Calculated properties

α-aluminum oxide, Niᵢ, q = +2, spin state 2S = 2 | PBEsol (partly with r²SCAN force constants) + T-matrix (remark: not checked against measurements; the defect's scattering is probably a little low; a charged defect's resonance can depend on the cell's size; leaves out scattering by the defect's spin or reorientation) | lowest resonant phonon-scattering frequency, sharp or broad, from the scattering phase shifts: 5.8 THz
gaseous RhBr, name: rhodium monobromide | binary-encounter-Bethe (BEB) theory on G0W0 levels//ωB97X-D3(BJ) (remark: not checked against measurements) | maximum total electron ionization cross section σ_max: 11.5 Å² | energy of the electron-impact ionisation cross-section maximum: 66 eV
Ti at the coincidence interface of Rh(111) with bcc Ta(110), one solute atom per 0.75 nm², matched at 6:5 surface cells, rotated by 19.5°, Ta strained by -0.4% and -2.4% | r2SCAN (remark: not checked against measurements; an idealized interface, with no sites tried inside the Ta; the host has moments that may be an artifact; the conductor would break within itself first) | solute free-surface segregation energy, Rh fracture surface vs bulk Rh substitutional site (negative if favourable): -0.42 eV
CH₃C(CH)O adspecies on the Al termination of NiAl(100) | rev-vdW-DF2 (remark: this method missed its lab check) | formation energy taking CH₄(g), H₂O(g) and H₂(g) as reference states: 0.93 eV
amorphous indium-gallium oxide (2:1 In:Ga), O atom (bonded to 3 In and 1 Ga at 1.89 to 2.48 Å), defect-free quenched configuration #6 | LAK on r²SCAN geometries (remark: such values missed their lab check; a learned potential made the glass) | ¹⁷O NMR quadrupolar coupling parameter C_Q: -3.20 MHz
HfO₂/SiO₂/Si₀.₇₅Ge₀.₂₅(001) (channel strained to Si), Si atom (bonded to 1 O at 1.66 Å, 2 Ge at 2.35 to 2.36 Å and 1 Si at 2.42 Å; bonded to the added O; 0.7 Å into the Si0.75Ge0.25 from the Si0.75Ge0.25/SiO2 interface at the channel's lower face) at a Si dangling bond (backed by two Ge and one Si) with added OH (charge 0; 0.3 Å into the amorphous SiO2 from the Si0.75Ge0.25/SiO2 interface at the channel's lower face) in a stack | PBEsol ΔSCF on HSE06 geometries (remark: atoms' shifts narrowly missed their lab check; one small model of the interface; the alloy is an ordered stand-in; the frozen core made Si's shifts 12% too large in test molecules) | shift in the silicon 2p core-electron binding energy from its mean inside the pristine Si₀.₇₅Ge₀.₂₅: 0.71 eV | silicon 2p chemical shift excluding final-state screening, referred to the average photoemission line inside the Si₀.₇₅Ge₀.₂₅ without the defect: 0.42 eV | final-state shift ΔE_fin(Si 2p) relative to the defect-free Si₀.₇₅Ge₀.₂₅ interior mean: 0.29 eV
bare hexagonal La2O3(0001), surface O atom (bonded to O and 3 La; 1.4 Å below the adsorbate-free surface's top heavy atom) beside reacted ClF3 (split into ClF (on La) and 2 × F (on La)), coverage 0.83 per nm² | PBEsol ΔSCF on r²SCAN+rVV10 geometries (remark: its lab check passed, but had no case like this; other products may be lower; a little less sure, as it converged slowly) | EB(O 1s) (adsorbate-free surface E_vac = 0, calibrated to one experimental line): 536.36 eV
tetragonal N2 Ta1 Ti1 (I4₁/amd, tetragonal), Hᵢ diffusion | r²SCAN+rVV10 on rescaled r²SCAN geometries (remark: not checked against measurements; the real crystal is probably full of vacancies, unlike this ideal one; by separate channels that join only at a higher energy) | migration energy Em within the (001) plane excluding ZPE: 0.80 eV | diffusion barrier in the (001) plane with r2SCAN zero-point correction: 0.69 eV